[BLYP] Ti2MoWGe4Si4 in C222 (remark: doubtful: it includes the strain energy of another functional's geometry): energy of mixing from TiWGe2Si2 and TiMoGe2Si2 in the F222 structure = 0.103 meV/atom